Simulation summary

regular Si-Si bond with added 2 H near the interface of Si₄O₅N₂ on Si(001), in the amorphous Si₄O₅N₂, 0.1 Å away from interface 2 by HSE (remark: one site in one model; a metastable level; the passivant doesn't stay bonded at the defect; the defect moves or rebonds away from this site; includes a wider rearrangement of the stack; this method missed its lab check) -> energy of the +2/+1 charge transition level above the valence-band maximum of silicon 0.46 eV
N-vacancy defect near the interface between Si₃N₄ and Si(111), 0.8 Å from interface 1 in a-Si₃N₄, coordinated by 3 Si by TASK (remark: one site in one model; one charge is only metastable; the same calculation in HSE06 missed its lab check) -> energy of the +1/0 charge transition level above the valence-band maximum of silicon 1.04 eV
interstitial H atom close to the interface between SiO₂ and Si(001) (model no. 2), interface 2, 7.0 Å deep in Si, 2 bonded Si neighbours when charged +1, 1 when charged -1 by r²SCAN (remark: one site in one model; its depth differs with its charge; the same calculation in HSE06 missed its lab check) -> energy of the +1/-1 charge transition level above the valence-band maximum of silicon 0.54 eV
an O vacancy near the interface of HfO2/SiO2 on Si(110), 0.1 Å into the amorphous HfO2 from interface 2, the first interface of SiO2 with HfO2, at a site bonded to 2 Hf + 1 Si by HISS (remark: one site in one model; a nearby site is lower; a lower state of another sort isn't counted; a lower structure may be missing; the same calculation in HSE06 missed its lab check) -> energy of the +2/+1 charge transition level above the valence-band maximum of silicon 0.53 eV
near-interface H interstitial in Si₂N₂O/Si(001), 2.7 Å from interface 1 into the Si, q = +1: bonded to 1 N, q = -1: bonded to 1 Si by r²SCAN (remark: one site in one model; a metastable level in HSE06; the same calculation in HSE06 missed its lab check) -> energy of the 0/-1 charge transition level above the valence-band maximum of silicon 0.47 eV
near-interface Si vacancy with added H at HfO₂ on Si(001), 3.1 Å below the upper HfO₂/Si(001) interface (interface 1), in the Si by HISS (remark: one site in one model; one charge is only metastable; the same calculation in HSE06 missed its lab check) -> energy of the -1/-2 charge transition level above the valence-band maximum of silicon 1.66 eV
near-interface V_O in a ZrO₂/SiO₂/Si(001) heterostructure, located 1.8 Å into the amorphous ZrO₂ film from interface 3, the second SiO₂/ZrO₂ interface, bonded to 3 Zr atoms by TASK (remark: one site in one model; the glass itself may hold the carrier; a lower structure may be missing; the same calculation in HSE06 missed its lab check) -> energy of the +2/+1 charge transition level above the valence-band maximum of silicon 0.83 eV
O-vacancy defect near the interface between Al₂O₃ and Si(001), depth 0.5 Å in the amorphous Al₂O₃ from interface 2, the bottom (001) face of Si against Al₂O₃, site with 1 Al + 1 Si neighbours by TASK (remark: one site in one model; a metastable level in HSE06; includes a wider rearrangement of the stack; not converged with the cell's size; a lower structure may be missing; the same calculation in HSE06 missed its lab check) -> energy of the +2/+1 charge transition level above the valence-band maximum of silicon 0.04 eV
interstitial H near the interface of Hf0.5Zr0.5O2/SiO2 on Si(001), 2.3 Å into the amorphous Hf0.5Zr0.5O2 from interface 2, the first interface of SiO2 with Hf0.5Zr0.5O2, bonded to 1 O at charge +1, bonded to 2 Hf at charge -1 by HSE (remark: one site in one model; a metastable level; includes a wider rearrangement of the stack; the H stays a proton, with its electrons on the stack's own atoms; this method missed its lab check) -> energy of the 0/-1 charge transition level above the valence-band maximum of silicon 0.13 eV, energy from the 0/-1 defect level up to the conduction band minimum of silicon 1.00 eV, Fermi level above the amorphous SiO₂ VBM at which charge states 0 and -1 have equal formation energy 3.60 eV, conduction band minimum of amorphous SiO₂ minus the (0/-1) charge transition level 3.87 eV, Fermi level above the amorphous Hf₀.₅Zr₀.₅O₂ VBM at which charge states 0 and -1 have equal formation energy 3.27 eV, conduction band minimum of amorphous Hf₀.₅Zr₀.₅O₂ minus the (0/-1) charge transition level 2.04 eV